Calculated properties

formula & space group & system & functional & remark & energy relative to the ordered C2/m structure [meV atom⁻¹] \\
\hline
ordered Mg₀.₅Zn₀.₅O & #15 & - & r2SCAN & - & -0.028 \\
Na₂CaZrO₄ & #1 & - & HSE06 & doubtful: it includes the strain energy of another functional's geometry & 9.007 \\
HfNbN2 & P2/m & - & rSCAN & doubtful: it includes the strain energy of another functional's geometry & 74.26 \\
Ti₂CrN₃ & #15 & - & r2SCAN & doubtful: it includes the strain energy of another functional's geometry & -7.331 \\
YScN₂ & #166 & - & PET-MAD-S 1.6 (machine-learned potential) & - & -14.55 \\
ordered Hf₀.₅Ti₀.₅N & #12 & R3̄m site ordering & TPSS & doubtful: it includes the strain energy of another functional's geometry & -0.876 \\
Hf₂CN & #12 & P3̄m1 site ordering & r2SCAN & doubtful: it includes the strain energy of another functional's geometry & 1.871 \\
LaYN2 & P4/mmm & - & PET-OMAD-S (machine-learned potential) & - & 69.47 \\
AlTaO₄ & #2 & ordered P1̄ structure with 53% unlike-atom pairs & PBEsol & doubtful: it includes the strain energy of another functional's geometry & 51.20 \\
ordered KCl₀.₅Br₀.₅ & #166 & - & SevenNet-0+D3(BJ) (machine-learned potential) & - & -1.702 \\
Li₂CoTiO₄ & #1 & P1 site ordering & HSE06 & not the ground state; doubtful: it includes the strain energy of another functional's geometry & -78.01 \\
ordered Zr₀.₅Ti₀.₅N & #8 & - & LAK & doubtful: it includes the strain energy of another functional's geometry & 4.563 \\